Computed values

crystal, case, method, remark, result
Se in place of Si at the interface of GaP on Si(001), 1.69×10¹⁴ per cm², DFT (r2SCAN), -, "energy relative to the main interface site (in place of Si, in the interior of Si) 0.16 eV; energy relative to the main interface site (in place of Si, in the seventh atomic layer of Si) 0.16 eV; energy relative to the main interface site (in place of Si, in the third atomic layer of Si) 0.29 eV; energy relative to the main interface site (in place of Si, in the second atomic layer of Si) 0.00 eV"
"P in place of Si at the interface of SiO2 on Si(111), abrupt model", 1.95×10¹⁴ per cm², hybrid DFT (HSE06), energies inside the oxide are probably several eV too high; an idealized interface; this method failed its lab check, "energy relative to the main interface site (in place of Si, in the interior of Si) 0.27 eV; energy relative to the main interface site (in place of Si, in the second atomic layer of Si) 0.00 eV; energy relative to the main interface site (in place of Si, in the interior of SiO2) 4.92 eV"